wurtzite gallium(III) nitride, substitutional platinum on the gallium site (PtGa), spin magnetic moments of 1 and 2 μB in charge states +2 and +1, respectively
functional: HSE06 + one-dimensional multiphonon theory
remark: such values missed their lab check badly, and real capture can be far faster
direct multiphonon-emission cross section for valence-band hole capture at 300 K, q = +1: 9.2e-17 cm²
direct multiphonon-emission cross section for valence-band hole capture at 150 K, q = +1: 2.3e-17 cm²
direct multiphonon-emission cross section for valence-band hole capture at 450 K, q = +1: 1.6e-16 cm²
nonradiative hole capture coefficient at 300 K, direct multiphonon emission, for a centre initially in charge state +1: 9.3e-10 cm³/s
Ea(σp) near 300 K, q = +1 before capture: 0.04 eV

monoclinic hafnia (P2₁/c), carbon interstitial (Cᵢ), total magnetic moment 0 μB for q = 0 and 1 μB for q = -1, metastable configuration at q = 0
functional: DD-r2SCAN + one-dimensional multiphonon theory with HSE06 coupling
remark: a lower electronic state was found; one charge is never the lowest (negative U); the host also self-traps holes; other routes probably dominate; depends on where the coupling is taken; such values missed their lab check badly, and real capture can be far faster
direct multiphonon-emission cross section for valence-band hole capture at 300 K, q = -1: 1.1e-24 cm²

beta-silicon nitride, nitrogen–silicon divacancy (VN–VSi), 3-coordinate N site, mean N–Si bond length 1.73 Å, spin-only moments 1 μB (charge 0) and 0 μB (charge -1), charge -1 in a higher-lying local minimum
functional: HISS + one-dimensional multiphonon theory with HSE06 coupling
remark: from an extrapolated curve; other routes probably dominate; such values missed their lab check badly, and real capture can be far faster
direct multiphonon-emission cross section for valence-band hole capture at 300 K, q = -1: 1.9e-18 cm²

4H-SiC (P63mc), vacancy of Si, on the quasi-cubic site of Si, net spin 2 μB at charge -2 and 1 μB at charge -3
functional: HSE06 + one-dimensional multiphonon theory
remark: the carrier changes its orbital on the way; from an extrapolated curve; such values missed their lab check badly, and real capture can be far faster
electron trapping cross-section at 300 K, direct multiphonon mechanism, trap charge -2 before capture: 1.1e-20 cm²
electron trapping cross-section at 150 K, direct multiphonon mechanism, trap charge -2 before capture: 9.7e-22 cm²
electron trapping cross-section at 450 K, direct multiphonon mechanism, trap charge -2 before capture: 3.3e-20 cm²
electron trapping coefficient at 300 K via direct multiphonon emission, trap charge state -2 prior to capture: 2.2e-13 cm³/s
Ea of the electron capture cross section around 300 K, defect initially in charge state -2: 0.08 eV

diamond cubic silicon (Fd3̄m), gold at a substitutional site paired with antimony at a substitutional site (AuSi–SbSi), spin magnetic moments of 1 and 2 μB in charge states +1 and 0, respectively
functional: r2SCAN + one-dimensional multiphonon theory with HSE06 coupling
remark: the spin is unsure; the carrier changes its orbital on the way; from an extrapolated curve; other routes probably dominate; such values missed their lab check badly, and real capture can be far faster
electron trapping cross-section at 300 K, direct multiphonon mechanism, trap charge +1 before capture: 2.3e-24 cm²

low quartz (silicon dioxide), substitutional arsenic on the silicon site paired with the hydrogen interstitial (As(Si)–Hᵢ), total magnetic moment 1 μB for q = +1 and 0 μB for q = 0, metastable configuration at q = +1
functional: r2SCAN + one-dimensional multiphonon theory with HSE06 coupling
remark: it has rearranged away from the named sites; one charge is never the lowest (negative U); from an extrapolated curve; such values missed their lab check badly, and real capture can be far faster
direct multiphonon-emission cross section for valence-band hole capture at 300 K, q = 0: 6.1e-16 cm²

monoclinic IGZO (InGaZnO₄) (P2/m), substitutional nitrogen on the oxygen site (NO), cation-ordered cell, O site with 2 Ga + 2 Zn neighbours and average bond length 2.03 Å, M = 1 μB at charge 0, M = 0 μB at charge -1
functional: HSE06 + one-dimensional multiphonon theory
remark: other routes probably dominate; near or past the s-wave limit, so it only shows fast capture; depends on where the coupling is taken; such values missed their lab check badly, and real capture can be far faster
direct multiphonon-emission cross section for valence-band hole capture at 300 K, q = -1: 1.7e-17 cm²
direct multiphonon-emission cross section for valence-band hole capture at 150 K, q = -1: 6.5e-18 cm²
direct multiphonon-emission cross section for valence-band hole capture at 450 K, q = -1: 5.6e-17 cm²
nonradiative hole capture coefficient at 300 K, direct multiphonon emission, for a centre initially in charge state -1: 1.3e-10 cm³/s
Ea(σp) near 300 K, q = -1 before capture: 0.06 eV